Compound, Symmetry, Case, Theory, Remark, Result
TiSi2-type titanium digermanide, -, "(001) slab, 10.9 Å thin film", optB88-vdW, -, density of states within about 0.2 eV of the Fermi level 0.843 states/eV per atom
Tm, -, "(001) film, about 8 Å thick, with Zr for the outermost Tm", r²SCAN, doubtful, density of states within about 0.2 eV of the Fermi level 2.808 states/eV per atom; spin polarisation near the Fermi level -53.15 %
Ba2VO4, I4/mmm, -, LDA, -, density of states within about 0.2 eV of the Fermi level 0.384 states/eV per atom; spin polarisation near the Fermi level 80.70 %; largest spin moment on one atom 0.677 μB
tetragonal lanthanum platinum borocarbide, #139, "(100) slab, 9.6 Å thin film", MVS, -, density of states within about 0.2 eV of the Fermi level 0.379 states/eV per atom
orthorhombic Ag2Mg5Ca, #71, "(010) slab, 8.7 Å thin film", PBEsol, doubtful, density of states within about 0.2 eV of the Fermi level 0.599 states/eV per atom
Pd8Al, I4/mmm, "(001) surface, 3.9 Å film", HSE06, -, density of states within about 0.2 eV of the Fermi level 0.622 states/eV per atom
orthorhombic ordered Ba0.5Sr0.5Al, #63, "(110) slab, 13.1 Å thin film", LDA, -, density of states within about 0.2 eV of the Fermi level 0.937 states/eV per atom
YMg5Ba4, -, "film with its surfaces parallel to the (110) planes, thickness t ≈ 12 Å (ordered-cell indices), La substitution at the outermost Ba sites", r²SCAN, -, density of states within about 0.2 eV of the Fermi level 1.140 states/eV per atom
Ba4PtP, -, "(001) film, about 10 Å thick (on the ordered crystal's own axes), with Au for the outermost Pt", HSE06, -, density of states within about 0.2 eV of the Fermi level 0.791 states/eV per atom
hexagonal AlCu11, #189, "(10-10) slab, 11.4 Å thin film", BEEF-vdW, doubtful, density of states within about 0.2 eV of the Fermi level 0.353 states/eV per atom
tetragonal Ag8Rh, #139, "(100) slab, 8.5 Å thin film", HSE12s, doubtful, density of states within about 0.2 eV of the Fermi level 0.236 states/eV per atom
IrAl3, Cmcm, -, HSE06, -, density of states within about 0.2 eV of the Fermi level 0.162 states/eV per atom
tetragonal ordered Ta0.8Nb0.2, #87, "(001) slab, 6.6 Å thin film", HSE06, -, density of states within about 0.2 eV of the Fermi level 0.820 states/eV per atom
tetragonal AlNi2Ti2, #127, "(100) slab, 10.1 Å thin film", MS-B86bl, -, density of states within about 0.2 eV of the Fermi level 0.910 states/eV per atom
niobium metal, -, "film with its surfaces parallel to the (001) planes, ~14 Å thick, outermost Nb replaced by Ta", HSE12, -, density of states within about 0.2 eV of the Fermi level 0.818 states/eV per atom
orthorhombic Ga2PtCa, #63, "(001) slab, 10.4 Å thin film", HSE06, -, density of states within about 0.2 eV of the Fermi level 0.364 states/eV per atom
LaAuAs, P3m1, "(11-20) surface, 8.8 Å film", HISS, -, density of states within about 0.2 eV of the Fermi level 0.230 states/eV per atom
tetragonal ordered Sr0.5Ca2.5Mg2, #123, "(110) slab, 5.6 Å thin film", r²SCAN, -, density of states within about 0.2 eV of the Fermi level 0.940 states/eV per atom
orthorhombic PtScGe, #62, "(001) slab, 14.8 Å thin film", HSE06, doubtful, density of states within about 0.2 eV of the Fermi level 0.369 states/eV per atom
trigonal VNb2TaN4, #156, "(11-20) slab, 4.3 Å thin film", r²SCAN, "doubtful: the cells may be in different spin or electronic states, so their differences needn't come from the stated change", density of states within about 0.2 eV of the Fermi level 0.683 states/eV per atom
Cu8Pd, -, "film with its surfaces parallel to the (100) planes, slab thickness ca. 12 Å, Miller indices {110} referred to the underlying cubic lattice", HSE06, doubtful, density of states within about 0.2 eV of the Fermi level 0.233 states/eV per atom
orthorhombic Al3TaTi2, #65, -, HISS, -, density of states within about 0.2 eV of the Fermi level 0.451 states/eV per atom
Rh5AgIn4, P4/mmm, "(101) surface, 9.4 Å film", r²SCAN, -, density of states within about 0.2 eV of the Fermi level 0.558 states/eV per atom
YZr2N3, I4/mmm, -, r²SCAN, -, density of states within about 0.2 eV of the Fermi level 0.260 states/eV per atom
hexagonal nickel(II) selenide, #176, "(0001) slab, 7.5 Å thin film", PBEsol, -, density of states within about 0.2 eV of the Fermi level 0.805 states/eV per atom
orthorhombic tantalum monoboride, #63, "(100) slab, 6.5 Å thin film", PBEsol, -, density of states within about 0.2 eV of the Fermi level 0.696 states/eV per atom
orthorhombic Rh3ScY2, #65, -, vdW-DF3-opt1, doubtful, density of states within about 0.2 eV of the Fermi level 0.423 states/eV per atom
AlCo2Mn, -, "film with its surfaces parallel to the (110) planes, ~10 Å thick, outermost Al replaced by Zn", PBEsol, -, density of states within about 0.2 eV of the Fermi level 1.029 states/eV per atom; spin polarisation near the Fermi level 36.80 %; largest spin moment on one atom 2.968 μB
In2AuNi, -, "film with its surfaces parallel to the (11-20) planes, ~8 Å thick, outermost In replaced by Sn", HSE06, -, density of states within about 0.2 eV of the Fermi level 0.422 states/eV per atom
tetragonal ordered CoGa0.8Al0.2, #123, -, r²SCAN, -, density of states within about 0.2 eV of the Fermi level 0.546 states/eV per atom
hexagonal Al2Pd4YCa, #187, "(11-20) slab, 6.5 Å thin film", HSE12s, -, density of states within about 0.2 eV of the Fermi level 0.457 states/eV per atom
tetragonal Al2Ga2Eu, #139, "(100) slab, 6.3 Å thin film", r²SCAN, -, density of states within about 0.2 eV of the Fermi level 0.793 states/eV per atom; largest spin moment on one atom 6.995 μB